RPBE run on Ti at the Rh(111)/TaN(0001) coincidence interface with N-terminated WC-type TaN, one solute per 1.00 nm² of interface, lattice-matched at 16:13 surface cells with a 13.9° twist, mismatch strain of 1.5% and 1.5% taken up by TaN (remark: not checked against measurements; an idealized interface, with no sites tried inside the TaN) finished: segregation energy from a substitutional site in bulk Rh (negative if bound) (most stable site) = -1.09 eV
GGA-PBEsol run on Pd at the coincidence interface of Rh(111) with β-Si3N4(0001), one solute atom per 1.56 nm², matched at 25:3 surface cells, rotated by 30°, Si3N4 strained by 2% and 2% (remark: not checked against measurements; an idealized interface, with no sites tried inside the Si3N4) finished: segregation energy from a substitutional site in bulk Rh (negative if bound) (most stable site) = -0.51 eV
r2SCAN meta-GGA run on Zr at the Σ5 (310)[001] symmetric tilt grain boundary in fcc Rh, one solute atom per 0.91 nm² (remark: this method missed its lab check) finished: segregation energy from a substitutional site in bulk Rh (negative if bound) (most stable site) = -0.88 eV
r2SCAN meta-GGA run on Rh(111)/Ru(0001) (coherent interface, interfacial solute: Cu), replacing rhodium 3.3 Å away from the interface, one solute atom every 0.75 nm², ruthenium strained -0.6% and -0.6% to fit a 1:1 ratio of surface cells at 0° rotation (remark: not checked against measurements; an idealized interface, with no sites tried inside the Ru) finished: segregation energy from a substitutional site in bulk Rh (negative if bound) = -0.06 eV
r2SCAN meta-GGA run on zinc at the coincidence-lattice interface of rhodium (111) with the oxygen-terminated (0001) face of α-quartz SiO₂, one solute per 0.81 nm² of interface, lattice-matched at 13:4 surface cells with a 13.9° twist, mismatch strain of -1.5% and -1.5% taken up by SiO₂ (remark: not checked against measurements; an idealized interface, with no sites tried inside the SiO2) finished: segregation energy from a substitutional site in bulk Rh (negative if bound) (most stable site) = -0.84 eV